First-principles data

V2Cr6Mn (C2/m) by DFT (r2SCAN) → plasma energy ħω_p 3.41 eV, RMS Fermi velocity 3.65 ×10⁵ m/s, interconnect figure of merit ρλ 17.4 ×10⁻¹⁶ Ω m², minimum plasma frequency 2.97 eV, plasma frequency along the direction where it is highest 4.04 eV, product of resistivity and electron mean free path along the most favourable axis 11.3 ×10⁻¹⁶ Ω m²
ZrCu8In3 (P3m1, trigonal) by DFT (r2SCAN) → 400–700 nm absorption cross section per volume of a sphere in water in the small-particle limit 16 μm²/μm³, 700–1350 nm absorption cross section per volume of a sphere in water in the small-particle limit 2.6 μm²/μm³
VMoNi6 (Pmm2) by DFT (r2SCAN) → principal EFG component Vzz at the V site 1.61 ×10²¹ V/m², EFG asymmetry (V) 0.51, V quadrupolar coupling constant CQ (absolute value) 2.02 MHz, highest nuclear quadrupole resonance frequency of vanadium 0.422 MHz, principal EFG component Vzz at the Mo site 2.82 ×10²¹ V/m², EFG asymmetry (Mo) 0.75
La3SnN (P63/mmc) by r2SCAN+rVV10 → total spin magnetization with SOC 1.07 μB per formula unit
Mn3Ga2Cl8 (C2/m) by r2SCAN+U+rVV10 shifted to the HSE06 gap → RI (long-wavelength limit) 1.89, electronic contribution to the dielectric constant 3.59, index of refraction at 589 nm 1.95, long-wavelength Δn 0.032, Δn at 589 nm 0.038, Abbe number Vd 24
CsRbPbF6 (P312, trigonal) by r2SCAN + spin-orbit coupling → valence-band spin splitting 34 meV, CB spin splitting 0.00 meV
Mn2Rh5AlB2 (P4/mbm) by DFT (r2SCAN) → boron 2p occupation number per atom 2.4, centroid of the occupied B 2p PDOS (EF = 0) -4.81 eV
LaMnPoO6 (C2/c, monoclinic) by r2SCAN+U → shortest Mn–O distance 1.94 Å, shortest Po–O distance 2.00 Å, shortest La–O distance 2.42 Å
MnPt3Cu (Cmcm) by DFT (r2SCAN) → average volume per atom 14 Å^3/atom
Ta2NbFe8Al (P3m1, trigonal) by DFT (r2SCAN) → principal EFG component Vzz at the Nb site 0.06 ×10²¹ V/m², EFG asymmetry (Nb) 0.00, Nb quadrupolar coupling constant CQ (absolute value) 0.432 MHz, highest nuclear quadrupole resonance frequency of niobium 0.072 MHz, principal EFG component Vzz at the Al site -0.05 ×10²¹ V/m², EFG asymmetry (Al) 0.00
NaAcI4 (C2/m) by r2SCAN+rVV10 → conduction-band effective mass along b 0.39 m_0, electron m* (∥ a) 1.5 m_0
Pb8MnSi6O21 (R-3c, rhombohedral) by r2SCAN+U → distance to the convex hull 0.0 meV atom⁻¹, mass per unit volume 6.85 g cm⁻³, DFT+SOC formation energy -2.265 eV atom⁻¹ [experiment: density = 6.84 g/cm³ (barysilite, calculated from X-ray cell)]
K2CaThF8 (I-4m2, tetragonal) by DFT (r2SCAN) → average volume per atom 16 Å^3/atom
Sc4IrPd2Zn (R-3m, rhombohedral) by DFT (r2SCAN) → modulus of rigidity (G) 46.3 GPa, modulus of elasticity in tension 123 GPa, Poisson's ratio 0.33, mass per unit volume 7.62 g cm⁻³, hydrostatic bulk modulus 119 GPa, universal anisotropy 0.05
PmCrWO6 (P-31c, trigonal) by hybrid DFT (HSE06) (remark: 4f moments left out) → magnitude of the largest Cr magnetic moment within atomic spheres 2.45 Bohr magnetons
YAgZn2 (Cmcm) by DFT (r2SCAN) → average net Bader charge per Y atom 1.67 e, average net Bader charge per Ag atom -0.92 e, average net Bader charge per Zn atom -0.37 e